At the DFT (PBE) level, the (10-10) surface of Pd6Ge2Si (P-62m) (5.8 Å film) shows an average nearest-neighbor distance of 2.488 Å, a separation of the film's two opposite outermost atomic planes of 4.223 Å and a minimum nearest-neighbour distance of 2.441 Å.
According to DFT (LDA), a sheet of SnGeSSe (Pmc21) (2 layers) has a conduction-band effective mass of 0.48 m0.
Experiment gives C (Fd-3m) a longitudinal speed of sound of 18.1 km/s (diamond, 298 K), a transverse speed of sound of 12.3 km/s (diamond, derived from measured elastic constants) and a Debye temperature of 1860 K (diamond, 3-layer polytype, calorimetric, fitted where Cm = half of 3R). At the DFT (r2SCAN) level, cubic diamond (C) shows a longitudinal sound velocity v_l (polycrystalline) of 18.30 km s⁻¹, a v_t (polycrystal) of 12.46 km s⁻¹ and a Debye temperature Θ_D from the average sound velocity of 2270 K.
At the DFT (r2SCAN) level, Bi substituting for S in NaLuS2 (R-3m) (1 in 14) shows an energy of substitution of 4.93 eV.